Task: estimate the r2SCAN result for a freestanding sheet of LaI₃.
Answer: IP 6.18 eV

Task: estimate the TM result for Ti3Sn (space group Pm-3m) (on the lattice of Sc3Sn).
Answer: mean density of states in a window of roughly ±0.2 eV centred on EF 2.092 states/eV per atom, mean Fermi velocity ⟨vF⟩ 1.491 10⁵ m/s, degree of spin polarisation around EF -5.09 % and maximum local spin moment 0.413 μ_B

Q: What does PBEsol give for Ni2In3 (space group P-3m1) (-1.5% uniaxial strain along [11-20])?
A: The mean density of states in a window of roughly ±0.2 eV centred on EF is 0.330 states/eV per atom, the strain energy per atom is 1.437 meV atom⁻¹ and the longitudinal stress in uniaxial tension (+) or compression (−) is -1.829 GPa.

Task: estimate the r2SCAN result for Mg8SSe7 (space group P3m1) (-1.5% biaxial strain in the (0001) plane).
Answer: effective mass of electrons 0.23 m₀

Task: estimate the PBEsol result for hexagonal SrCoSb (space group P6₃/mmc, #194) (on the lattice of SrPdSb).
Answer: magnetization M 0.48 μB per atom

Task: estimate the PBEsol result for tetragonal HfNi₂Si₂ (space group I4/mmm, #139) (-1.5% uniaxial strain along [100]).
Answer: calculated Eg 0.00 eV

Q: What does BEEF-vdW give for monoclinic Ti₂PdNiSi₄ (space group Pm, #6)?
A: The E_form is -0.48 eV/atom.

Q: What does HSE06 give for triclinic Co₂Cu₂Ni (space group P1̄, #2) (P-1 order with 50% unlike pairs) (remark: doubtful: it includes the strain energy of another functional's geometry)?
A: The E_form is 0.03 eV/atom.